Calculated properties

[HSE06 (relaxed in HSE06)] F_O in amorphous In-Ga-Zn-O (In:Ga:Zn = 5:1:6), O site with Ga–O = 1.84 Å and In–O = 2.06, 2.16 Å before defect formation (remark: a learned potential made the glass; not checked against measurements; one site in one model; includes a lasting rearrangement of the glass): Fermi level, counted upwards from the conduction band minimum, at which the ion takes two electrons and parts into a neutral O vacancy and a distant ion (charge +1) = 0.29 eV
[HSE06] F on O's site in amorphous InGaZnO4 of low density (5.24 g/cm³), at an O site originally bonded to Ga at 1.82 Å, Ga at 1.89 Å, Zn at 2.03 Å (remark: a learned potential made the glass; not checked against measurements; one site in one model): Fermi level, counted upwards from the conduction band minimum, at which the ion takes two electrons and parts into a neutral O vacancy and a distant ion (charge +1) = 0.62 eV
[DD-PBE0] Cl on O's site in amorphous In-Ga oxide (In:Ga = 1:2), at an O site originally bonded to Ga at 1.82 Å, In at 2.10 Å, In at 2.21 Å (remark: a learned potential made the glass; not checked against measurements; one site in one model): Fermi level, counted upwards from the conduction band minimum, at which the ion takes two electrons and parts into a neutral O vacancy and a distant ion (charge +1) = 0.30 eV
[HSE06 (relaxed in HSE06)] Cl-doped amorphous In-Ga-O (one Cl_O, In:Ga = 2:1), avg. over sites (remark: a learned potential made the glass; not checked against measurements; only 4 of 8 sites gave a value; the sites that gave a value needn't be typical; some of the neutral vacancies are shallow in r2SCAN, and may ionise in a larger cell): Fermi level, counted upwards from the conduction band minimum, at which the ion takes two electrons and parts into a neutral O vacancy and a distant ion (charge +1) = 0.72 eV
[r2SCAN] F_O in amorphous In-Ga-Zn-O (In:Ga:Zn = 1:3:6), on a threefold-coordinated O site with Ga (1.82, 1.83 Å) and Zn (1.98 Å) neighbors in the pristine host (remark: a learned potential made the glass; not checked against measurements; one site in one model): Fermi level, counted upwards from the conduction band minimum, at which the ion takes two electrons and parts into a neutral O vacancy and a distant ion (charge +1) = 0.18 eV